Formula, Symmetry, Case, Method, Result
SbSeI (antimony selenide iodide), #62, -1.2% isotropic strain within the (100) plane, PBE+D3(BJ), "energy relative to the unstrained cell 1.555 meV/atom; mean in-plane stress, positive in tension -0.671 GPa"
C2 Hf1 Ta1, #123, pressurized to 10 GPa, r²SCAN, volume 11.3 Å³/atom
As1 In3 Sb2, #119, -, LDA, formation energy -0.12 eV/atom
cubic perovskite lead(II) titanate, -, -, PBEsol+U, theoretical smallest direct gap 1.994 eV